Crystal; System; Theory; Remark; Lowest-formation-energy charge state with the Fermi level at the valence band edge of 4H-SiC [e]; Thermodynamically stable charge state with the Fermi level at the 4H-SiC CBM [e]
La on Si's site with added H near the interface of nitrided SiO2 on the polar faces of 4H-SiC; 2.9 Å into the 4H-SiC from interface 1, the Si face, (0001), of 4H-SiC against nitrided SiO2; DFT (r2SCAN); "one site in one model; shallow levels aren't counted"; 1; -1